Calculated properties

DFT (LDA) run on Lu-substituted polar orthorhombic ZrO2 with Lu on 12.5% of cation sites and 3.12% of the O sites vacant to compensate it, no applied stress, random alloy modelled by one Zr28Lu4O62 SQS, single-domain, axis convention: 1 the longest axis, 3 parallel to P on the fluorite-referenced branch (remark: not checked against measurements; the polar phase is strongly distorted; the atoms moved further after the cell was relaxed, which leaves some stress) finished: C44 = 49 GPa, C55 = 49 GPa, C66 = 94 GPa
CCSD(T)//ωB97X-D3(BJ) run on gas-phase dissociation NsBu2 → CH3CHNCH(CH3)CH2CH3 + C2H5, parent molecule: di-sec-butylaminyl radical (remark: not checked against measurements) finished: bond strength (BDE, 0 K) = 0.75 eV
r2SCAN+rVV10 run on unsupported 2-cation-layer (111) slab cleaved from ferroelectric o-ZrO2 (Pca21), polar along c, each face carrying 4 H2O per 46 Å² surface cell (remark: not checked against measurements) finished: mean M–(μ_3-O) bond distance on the face with positive bound charge = 2.12 Å, average Bader charge of O_3c on the P+ surface = -1.32 e, mean M–(μ_4-O) bond distance on the face with positive bound charge = 2.20 Å, average Bader charge of O_4c on the P+ surface = -1.36 e, mean bond distance of OH with 1 neighboring cation at the surface with positive polarization charge = 2.13 Å, average Bader charge of OH coordinated to 1 cation on the positively polarized surface = -0.71 e
ωB97M-V without VV10//ωB97X-D3(BJ) run on gaseous GeCl3(OH), name: trichloro(hydroxy)germane (remark: not checked against measurements) finished: average static electronic dipole polarizability = 11.1 Å³
r2SCAN+rVV10 run on freestanding (111) film of orthorhombic TiO2 (brookite, space group Pbca) with a thickness of 2 cation layers, indexed with a = 9.2 Å, b = 5.4 Å, c = 5.1 Å, no adsorbates (remark: not checked against measurements) finished: ⟨q_Bader⟩ of cations in cation layer 1 (numbered from the higher-E_vac side) = 2.29 e, ⟨q_Bader⟩ of cations in cation layer 2 (numbered from the higher-E_vac side) = 2.28 e
RPBE-D3//r2SCAN+rVV10 run on benzene adsorbed on fluorinated α-Al2O3(0001), with 15.3 bridging F per nm², associative (non-dissociative) adsorption at 0.73 nm⁻² (remark: not checked against measurements) finished: adsorption energy E_ads (negative = exothermic) = -0.35 eV
harmonic transition-state theory on rev-vdW-DF2 run on dissociation of MoO2(NH2)Br2* into MoO2Br2* and NH2* on Mo/N-terminated β-Mo2N(001) (remark: this method missed its lab check on barriers; further bonds break past the saddle) finished: log10(k_f/s⁻¹) at 200 °C = 7.0, log10(k_f/s⁻¹) at 300 °C = 8.0, log10(k_f/s⁻¹) at 400 °C = 8.7, lg(k_rev/s⁻¹) at 300 °C, site-normalised, unit coverages = 2.4
HSE06 on r2SCAN+rVV10 geometries run on wurtzite ZnO alloyed with Be at 50% of the cation sites, fully relaxed, one Zn24Be24O48 SQS, uniform switching through the layered hexagonal (P6_3/mmc) structure (remark: not checked against measurements) finished: ferroelectric switching barrier = 208.9 meV per formula unit